Simulation summary

Compound  Symmetry  Theory  Stiffness matrix element C44 [GPa]  Poisson's ratio from the Hill-averaged bulk and shear moduli
Co2Ni2Cu3  R3m  PET-OMat-S (machine-learned potential)  59.63  0.314